Simulation summary

According to PBEsol, Au4NCl [I-4m2, tetragonal] (at 16 GPa) has a density of states within about 0.2 eV of the Fermi level of 0.223 states/eV per atom.
According to rev-vdW-DF2, Ta2Si3C4Ge [P3m1, trigonal] has a density of states within about 0.2 eV of the Fermi level of 0.466 states/eV per atom.